At the GW (G0W0 from r2SCAN) level, GeMgNa₂S₄ in Pc, #7 (start: r²SCAN) shows a computed VBM–CBM gap of 4.6 eV. According to HSE06, AgLi₃Nb₄O₁₂ in R3, #146 has a computed smallest direct gap of 4.05 eV. At the r²SCAN level, CFKO₃Pb in P-6m2, #187 shows an atomic volume of 17 Å3/atom. According to r2SCAN+rVV10, rock-salt LaAs in Fm-3m has a magnetic moment of 0.0 μB/atom.